First-principles data

Task: estimate the r²SCAN+rVV10 result for a surface Zn atom (bonded to 3 S, and to O of the adsorbate; 0.3 Å below the adsorbate-free surface's top heavy atom) beside intact adsorbed acetic acid on bare zinc-blende ZnS(110) (adsorbate coverage of 0.82 per nm²).
Answer: min. Zn-S bond distance 2.29 Å, maximum Zn–S bond length 2.33 Å and interatomic distance of the Zn-O bond (substrate to adsorbate) 2.04 Å